DFT results

formula  space group  case  functional  remark  substitutional energy [eV]
rhombohedral antimony telluride  R-3m  Mg_{Sb}, 1 in 14  rev-vdW-DF2  doubtful  -1.28
brookite TiO2  Pbca  Sb substituting for Ti, 1 in 16  GGA-PBE  doubtful  6.12
B4N3P  Cm  Si_{B} (next to 2 N), 1 in 16  r²SCAN  -  5.02
CdMgS2  R3m  As_{S} (next to 1 Cd and 3 Mg), 1 in 14  GGA-PBEsol  -  3.25
silver arsenate  P-43n  Si_{As}, 1 in 4  GGA-PBE  -  -3.39
Hf3Ge2  P4/mbm  As_{Ge}, 1 in 12  GGA-PBE  doubtful: it includes the strain energy of another functional's geometry  -0.50
chalcopyrite CaGeN2  -  B_{Ge}, 1 in 8  GGA-PBE  doubtful: it includes the strain energy of another functional's geometry  0.52
AlGaP2  R3m  Cd_{Al}, 1 in 7  GGA-PBEsol  -  1.39
MoWTe4  P-6m2  Fe_{Mo}, 1 in 4  SevenNet-l3i5 (machine-learned potential)  doubtful: it includes the strain energy of another functional's geometry  0.79
Al2PAs  P-4m2  Ge_{As}, 1 in 8  LDA  -  1.98
CdZn3O4  P3m1  Cu substituting for Zn (site 2 of 3), 1 in 12  GGA-PBEsol  -  2.56
hafnium germanate  I41/a  F_{O}, 1 in 16  GGA-PBEsol  -  1.47
Al2Th3  P4/mbm  Sr_{Th} (14-fold site), 1 in 18  r²SCAN  doubtful: the cell's symmetry or starting geometry may have kept it from a lower structure  0.80
AlGaPAs  Pmm2  In_{Al}, 1 in 8  SevenNet-l3i5 (machine-learned potential)  -  0.76
TaHfSe4  P-3m1  S_{Se} (next to 3 Hf), 1 in 16  rev-vdW-DF2  -  -0.64
CoZnPt2O4  P2/m  P_{O} (next to 1 Co, 1 Pt and 2 Zn), 1 in 16  r²SCAN  doubtful: it includes the strain energy of another functional's geometry  3.70
TaTiSi4  F222  Sc_{Ti}, 1 in 6  GGA-PBEsol  -  0.48
Ge2InSbTe5  P3m1  Bi_{Te} (site 3 of 5), 1 in 20  rVV10  -  0.61
scandium aluminate  R3  Ti_{Sc} (site 2 of 2), 1 in 8  RPBE  doubtful: it includes the strain energy of another functional's geometry  2.01
In5Al3P2Sb6  Pm  Si substituting for P (next to 3 Al and 1 In), 1 in 4  GGA-PBEsol  -  1.21
Sb4Se3Te3  P-1  Br_{Se} (3-fold site), 1 in 9  PBEsol+D3(BJ)  doubtful: it includes the strain energy of another functional's geometry  0.11
RhNb  P4/mmm  Mo_{Nb}, 1 in 16  SCAN  doubtful: it includes the strain energy of another functional's geometry  0.22
ZrHg3  Pm-3m  Zn substituting for Zr, 1 in 8  PET-OMat-S (machine-learned potential)  -  1.16
ZnMgSi2O6  R3  vanadium incorporated on the silicon sublattice (site 1 of 2), 1 in 8  r²SCAN  -  1.22